At the HSE06 on r2SCAN geometries level, an O atom (neighbours Ga at 1.96 Å (which has 5 O), In at 2.11 Å (5 O), In at 2.19 Å (5 O); 2.8 Å from the defect) at an O vacancy holding one H (charge +1; as H on metal; the missing O was bonded to 2 In and 1 Ga; nearest metals Ga at 1.9 Å, In at 2.1 Å, In at 2.4 Å, Ga at 3.0 Å and In at 3.1 Å) in amorphous In-Ga mixed oxide with a molar In-to-Ga ratio of 2:1 (remark: such values missed their lab check; a learned potential made the glass) shows a NQCC C_Q for ¹⁷O of 4.57 MHz and a η (EFG) of 0.22. According to r²SCAN, Cu substituting for Ni at the coincidence interface of Si-terminated NiSi2(111) with Ti-terminated TiN(111) (one solute atom per 0.88 nm², matched at 7:12 surface cells, rotated by 10.9°, TiN strained by -2.8% and -2.8%) (remark: not checked against measurements; an idealized interface, with no sites tried inside the TiN) has a segregation energy at the most stable site, relative to a substitutional site in bulk NiSi₂ (negative = favorable segregation) of -0.69 eV. According to RPBE ΔSCF on r2SCAN+rVV10 geometries, a C atom (in C5H4; bonded to 2 C, and to 3 Ru of the surface) of the adsorbed product of the step C5H5* → C5H4* + H* (earlier: Cp is adsorbed alone) on clean Ru(0001) (coverage 0.99 per nm²) (remark: not checked against measurements; the product may have lower forms) has a core-level C 1s binding-energy shift (relative to C bonded to H and 2 C in gaseous CpH, C-C 1.35 to 1.46 Å, after adding the adsorbate-free surface's work function) of -1.59 eV. At the r2SCAN-D4/SMD//B3LYP-D4 level, the aqueous cleavage of the Si-N bond of Si(NH2)3-NH2 (a cluster model of silicon nitride) by NH3 (3 further explicit waters, etchant at 1 mol/L, associative path) (remark: this method missed its lab check) shows a Gibbs free energy of the reactant complex relative to the separated reactants at 25 °C of 12.5 kJ mol⁻¹, a Gibbs free energy of the first transition state (Si-N bond formation) relative to the separated reactants at 25 °C of 52.4 kJ mol⁻¹, a G_rel of the 1st intermediate (adduct, T = 25 °C, referenced to separated reactants) of 48.9 kJ mol⁻¹, a Gibbs free energy change from the isolated reactants to the second transition state (hydrogen transfer) at 25 °C of 52.4 kJ mol⁻¹, a Gibbs free energy change from the separated reactants to the second intermediate, an adduct, at 25 °C of 50.6 kJ mol⁻¹ and a ΔG(TS3, H transfer) vs. separated reactants at 25 °C of 52.7 kJ mol⁻¹.